Q: What does DFT-r2SCAN give for the four-layer hexagonal inclusion on (111) in GaAs (F-43m) (both interfaces combined, period 52 Å) (remark: not checked against measurements; a shift away from the gap comes only from the repetition)?
A: The computed band gap narrowing is 0.029 eV, the valence band edge relative to the perfect crystal's is 0.046 eV and the conduction band edge relative to the perfect crystal's is 0.018 eV.